Simulation summary

PBEsol+D3(BJ) run on ordered Ga0.5Al0.5As (space group #8), neutral Ga vacancy (site 2 of 3), supercell of 36 atoms finished: net μ_spin per cell = 0.998 μ_B, largest local magnetic moment (spin contribution) = 0.279 μ_B
PBEsol run on ordered Mg0.5Cd0.5GaAlO4 (space group #44), neutral Mg-on-Al antisite, supercell of 28 atoms finished: net μ_spin per cell = 0.999 μ_B, largest local magnetic moment (spin contribution) = 0.124 μ_B
PBEsol run on ScGaZnO4 (space group #160), substitutional Pb on the Sc site, site fraction 1/4 (remark: doubtful) finished: net μ_spin per cell = 0.123 μ_B, largest local magnetic moment (spin contribution) = 0.032 μ_B
RPBE run on InAl2P3 (space group #44), neutral P vacancy (next to 3 Al and 1 In), supercell of 30 atoms finished: net μ_spin per cell = 0.995 μ_B, largest local magnetic moment (spin contribution) = 0.201 μ_B
r2SCAN+D3(BJ)-ATM run on Ga10AlInP10As2 (space group #1), neutral native As interstitial, supercell of 24 atoms (remark: doubtful: the moment doesn't fit the electron count, so bands are partly filled on this k-mesh) finished: net μ_spin per cell = 0.547 μ_B, largest local magnetic moment (spin contribution) = 0.091 μ_B
PBEsol run on GeSi2O6 (space group C2), Al substituting for Si, 12.5% Al finished: net μ_spin per cell = 1 μ_B, largest local magnetic moment (spin contribution) = 0.153 μ_B
PBE run on ordered Ga0.5Al0.5Sb (space group #156), neutral Sb-on-Ga antisite (site 3 of 3), supercell of 36 atoms (remark: doubtful) finished: net μ_spin per cell = 0.006 μ_B
PBE+D3(BJ) run on ordered In0.5Ga0.5S0.75Se0.25 (space group #156), neutral Ga vacancy (site 1 of 2), 32-atom supercell at +1.5% (0001) epitaxial strain (remark: doubtful) finished: net μ_spin per cell = 0.333 μ_B, largest local magnetic moment (spin contribution) = 0.022 μ_B
PBEsol run on K3B2Ta2NbO12 (space group Amm2), neutral O vacancy (site 4 of 7), 40-atom cell finished: net μ_spin per cell = 1.926 μ_B
r2SCAN+rVV10 run on GaSc3O6 (space group R-3), Cd substituting for Sc (site 1 of 2), 1 in 12 finished: net μ_spin per cell = 1 μ_B, largest local magnetic moment (spin contribution) = 0.106 μ_B
PBE run on rhombohedral gallium fluoride, substitutional vanadium on the Ga site, site fraction 1/8 finished: net μ_spin per cell = 2 μ_B, largest local magnetic moment (spin contribution) = 1.803 μ_B
PBEsol run on MgCdZnS3 (space group #156), neutral H interstitial, supercell of 24 atoms (remark: doubtful: the moment doesn't fit the electron count, so bands are partly filled on this k-mesh) finished: net μ_spin per cell = 0.666 μ_B, largest local magnetic moment (spin contribution) = 0.140 μ_B
PBE run on YMn2O4 (space group #15), substitutional Fe on the Mn site (site 1 of 2), doped with 12.5% iron (remark: not the ground state) finished: net μ_spin per cell = 35 μ_B, largest local magnetic moment (spin contribution) = 4.395 μ_B
PBE run on MgTiN2 (space group #62), substitutional vanadium on the Ti site, doped with 25% vanadium (remark: doubtful: the moment doesn't fit the electron count, so bands are partly filled on this k-mesh) finished: net μ_spin per cell = 0.792 μ_B, largest local magnetic moment (spin contribution) = 0.537 μ_B
r2SCAN+rVV10 run on orthorhombic strontium hydride, neutral Li interstitial, supercell of 24 atoms (remark: doubtful: the moment doesn't fit the electron count, so bands are partly filled on this k-mesh) finished: net μ_spin per cell = 0.749 μ_B, largest local magnetic moment (spin contribution) = 0.041 μ_B
PBEsol run on NiO (space group R-3m), N substituting for O, 1 in 14 (remark: doubtful) finished: net μ_spin per cell = 0.407 μ_B, largest local magnetic moment (spin contribution) = 1.244 μ_B